DFT results

## Ag$_{2}$AuNpO$_{6}$ (C2/m)
r2SCAN shifted to the HSE06 gap results
static index of refraction (electronic only): 2.69
electronic dielectric constant: 7.26
refractive index at a wavelength of 589 nm: 3.00
long-wavelength Δn: 0.289
double refraction for 589 nm light: 0.251
energy at which direct absorption first reaches 1 per micrometre: 1.61 eV